First-principles data

Within HSE06 on r2SCAN geometries, an O atom (bonded to 2 In, 1 Ga and 1 Zn at 1.85 to 2.51 Å) in amorphous InGaZnO4 cooled from the melt at 3 K/ps (pristine, quenched model 3) (remark: such values missed their lab check; a learned potential made the glass; the sign means little, as η is near 1) is found to have a ¹⁷O quadrupolar coupling constant C_Q of 3.87 MHz.